{"formula": "neutral Na atom interacting with a neutral Si atom in vacuum", "case": "lowest electronic state found, spin-unrestricted", "xc": "scalar-relativistic r²SCAN", "S² expectation value at an internuclear distance of 1.4 Å": 3.75, "S² expectation value at an internuclear distance of 1.5 Å": 3.75, "S² expectation value at an internuclear distance of 1.6 Å": 3.75, "S² expectation value at an internuclear distance of 1.8 Å": 3.75, "S² expectation value at an internuclear distance of 2 Å": 3.75, "S² expectation value at an internuclear distance of 2.2 Å": 3.75}
{"formula": "neutral Sc atom interacting with a neutral Ta atom in vacuum", "case": "lowest electronic state found, spin-unrestricted", "xc": "scalar-relativistic r²SCAN", "S² expectation value at an internuclear distance of 0.3 Å": 0.00, "S² expectation value at an internuclear distance of 0.35 Å": 0.00, "S² expectation value at an internuclear distance of 0.4 Å": 0.00, "S² expectation value at an internuclear distance of 0.45 Å": 0.00, "S² expectation value at an internuclear distance of 0.5 Å": 0.00, "S² expectation value at an internuclear distance of 0.6 Å": 0.00}
{"formula": "neutral Na atom interacting with a neutral Os atom in vacuum", "case": "lowest electronic state found, spin-unrestricted", "xc": "scalar-relativistic r²SCAN", "S² expectation value at an internuclear distance of 2 Å": 3.82, "S² expectation value at an internuclear distance of 2.2 Å": 3.82, "S² expectation value at an internuclear distance of 2.4 Å": 3.83}
{"formula": "neutral He atom interacting with a neutral Re atom in vacuum", "case": "lowest electronic state found, spin-unrestricted", "xc": "scalar-relativistic r²SCAN", "S² expectation value at an internuclear distance of 0.8 Å": 0.76, "S² expectation value at an internuclear distance of 0.9 Å": 0.76, "S² expectation value at an internuclear distance of 1 Å": 3.75, "S² expectation value at an internuclear distance of 1.1 Å": 3.75, "S² expectation value at an internuclear distance of 1.2 Å": 3.79, "S² expectation value at an internuclear distance of 1.3 Å": 3.81}
{"formula": "an isolated pair of neutral Y and Bi atoms", "case": "lowest electronic state found, spin-unrestricted", "xc": "scalar-relativistic r²SCAN", "S² expectation value at an internuclear distance of 0.8 Å": 2.00, "S² expectation value at an internuclear distance of 0.9 Å": 2.00, "S² expectation value at an internuclear distance of 1 Å": 2.00, "S² expectation value at an internuclear distance of 1.1 Å": 2.01, "S² expectation value at an internuclear distance of 1.2 Å": 2.01, "S² expectation value at an internuclear distance of 1.3 Å": 2.01}
{"formula": "neutral Ti atom interacting with a neutral Re atom in vacuum", "case": "lowest electronic state found, spin-unrestricted", "xc": "scalar-relativistic r²SCAN", "S² expectation value at an internuclear distance of 0.3 Å": 3.77, "S² expectation value at an internuclear distance of 0.35 Å": 3.76, "S² expectation value at an internuclear distance of 0.4 Å": 0.75, "S² expectation value at an internuclear distance of 0.45 Å": 0.76, "S² expectation value at an internuclear distance of 0.5 Å": 0.75, "S² expectation value at an internuclear distance of 0.6 Å": 0.75}
{"formula": "neutral Ar atom interacting with a neutral Ta atom in vacuum", "case": "lowest electronic state found, spin-unrestricted", "xc": "scalar-relativistic r²SCAN", "S² expectation value at an internuclear distance of 0.3 Å": 3.76, "S² expectation value at an internuclear distance of 0.35 Å": 3.76, "S² expectation value at an internuclear distance of 0.4 Å": 0.78, "S² expectation value at an internuclear distance of 0.45 Å": 0.77, "S² expectation value at an internuclear distance of 0.5 Å": 0.77, "S² expectation value at an internuclear distance of 0.6 Å": 3.75}
{"formula": "an isolated pair of neutral Se and Re atoms", "case": "lowest electronic state found, spin-unrestricted", "xc": "scalar-relativistic r²SCAN", "S² expectation value at an internuclear distance of 1.4 Å": 0.76, "S² expectation value at an internuclear distance of 1.5 Å": 0.76, "S² expectation value at an internuclear distance of 1.6 Å": 0.76, "S² expectation value at an internuclear distance of 1.8 Å": 3.78, "S² expectation value at an internuclear distance of 2 Å": 8.77, "S² expectation value at an internuclear distance of 2.2 Å": 8.79}
{"formula": "an isolated pair of neutral Ni and As atoms", "case": "lowest electronic state found, spin-unrestricted", "xc": "scalar-relativistic r²SCAN", "S² expectation value at an internuclear distance of 0.25 Å": 0.75, "S² expectation value at an internuclear distance of 0.3 Å": 0.75, "S² expectation value at an internuclear distance of 0.35 Å": 3.75, "S² expectation value at an internuclear distance of 0.4 Å": 3.75, "S² expectation value at an internuclear distance of 0.45 Å": 3.75, "S² expectation value at an internuclear distance of 0.5 Å": 3.75}
{"formula": "an isolated pair of neutral Ga and Ba atoms", "case": "lowest electronic state found, spin-unrestricted", "xc": "scalar-relativistic r²SCAN", "S² expectation value at an internuclear distance of 2.2 Å": 0.76, "S² expectation value at an internuclear distance of 2.4 Å": 3.76, "S² expectation value at an internuclear distance of 2.6 Å": 3.76}
{"formula": "neutral Ti atom interacting with a neutral Rh atom in vacuum", "case": "lowest electronic state found, spin-unrestricted", "xc": "scalar-relativistic r²SCAN", "S² expectation value at an internuclear distance of 0.6 Å": 3.76, "S² expectation value at an internuclear distance of 0.7 Å": 0.77, "S² expectation value at an internuclear distance of 0.8 Å": 0.77, "S² expectation value at an internuclear distance of 0.9 Å": 0.77, "S² expectation value at an internuclear distance of 1 Å": 0.77, "S² expectation value at an internuclear distance of 1.1 Å": 0.78}
{"formula": "neutral Zn atom interacting with a neutral Ir atom in vacuum", "case": "lowest electronic state found, spin-unrestricted", "xc": "scalar-relativistic r²SCAN", "S² expectation value at an internuclear distance of 0.35 Å": 0.75, "S² expectation value at an internuclear distance of 0.4 Å": 0.75, "S² expectation value at an internuclear distance of 0.45 Å": 0.75, "S² expectation value at an internuclear distance of 0.5 Å": 0.75, "S² expectation value at an internuclear distance of 0.6 Å": 0.75, "S² expectation value at an internuclear distance of 0.7 Å": 0.76}
{"formula": "isolated neutral P–P atom pair", "case": "lowest electronic state found, spin-unrestricted", "xc": "scalar-relativistic r²SCAN", "S² expectation value at an internuclear distance of 0.9 Å": 0.00, "S² expectation value at an internuclear distance of 1 Å": 0.00, "S² expectation value at an internuclear distance of 1.1 Å": 0.00, "S² expectation value at an internuclear distance of 1.2 Å": 0.00, "S² expectation value at an internuclear distance of 1.3 Å": 0.00, "S² expectation value at an internuclear distance of 1.4 Å": 0.00}
{"formula": "neutral F atom interacting with a neutral Ta atom in vacuum", "case": "lowest electronic state found, spin-unrestricted", "xc": "scalar-relativistic r²SCAN", "S² expectation value at an internuclear distance of 0.2 Å": 0.00, "S² expectation value at an internuclear distance of 0.25 Å": 0.00, "S² expectation value at an internuclear distance of 0.3 Å": 0.00, "S² expectation value at an internuclear distance of 0.35 Å": 0.00, "S² expectation value at an internuclear distance of 0.4 Å": 0.00, "S² expectation value at an internuclear distance of 0.45 Å": 0.00}
{"formula": "neutral Rh atom interacting with a neutral Sb atom in vacuum", "case": "lowest electronic state found, spin-unrestricted", "xc": "scalar-relativistic r²SCAN", "S² expectation value at an internuclear distance of 1.4 Å": 2.01, "S² expectation value at an internuclear distance of 1.5 Å": 0.00, "S² expectation value at an internuclear distance of 1.6 Å": 0.00, "S² expectation value at an internuclear distance of 1.8 Å": 0.00, "S² expectation value at an internuclear distance of 2 Å": 0.00, "S² expectation value at an internuclear distance of 2.2 Å": 0.03}
{"formula": "isolated neutral As–As atom pair", "case": "lowest electronic state found, spin-unrestricted", "xc": "scalar-relativistic r²SCAN", "S² expectation value at an internuclear distance of 1.2 Å": 0.00, "S² expectation value at an internuclear distance of 1.3 Å": 0.00, "S² expectation value at an internuclear distance of 1.4 Å": 0.00, "S² expectation value at an internuclear distance of 1.5 Å": 0.00, "S² expectation value at an internuclear distance of 1.6 Å": 0.00, "S² expectation value at an internuclear distance of 1.8 Å": 0.00}